Computed values

Calculations on the (111) surface of Ba2MgH6 (space group Fm-3m) (4.6 Å film) with rev-vdW-DF2 (remark: doubtful: it includes the strain energy of another functional's geometry) yield a surface energy of 0.40 J/m².

With HSE06, we obtain for the (010) surface of Sc3BiS6 (space group P21/m, no. 11) (5.6 Å thick) a surface energy of 0.72 J/m².